Simulation summary

PBE predicts that Ge3SiO8 (space group P2) (+1.5% shear strain between [001] and [010]) has a strain energy of 0.839 meV/atom and a shearing stress (τ) of 2.014 GPa.